Computed values

[r²SCAN] sodium vanadium nitride NaVN2 (#64): magnetic moment = 0.0 μB per atom
[r²SCAN] SrMgAl intermetallic (#62): magnetic moment = 0.0 μB per atom
[r²SCAN] Ta2NbWCo2 (Fmm2): magnetic moment = 0.0 μB per atom
[r²SCAN+rVV10] barium magnesium silicide BaMgSi (#62): magnetic moment = 0.0 μB per atom
[r²SCAN+rVV10] calcium chloride CaCl2 (#166): magnetic moment = 0.0 μB per atom
[r²SCAN+rVV10] bismuth platinum iodide Bi2PtI2 (#87): magnetic moment = 0.0 μB per atom
[r²SCAN+rVV10] rubidium copper rhodium bromide Rb2CuRhBr6 (#12): magnetic moment = 0.0 μB per atom
[r²SCAN+U] manganese osmium fluoride MnOsF7 (#156): magnetic moment = 0.2 μB per atom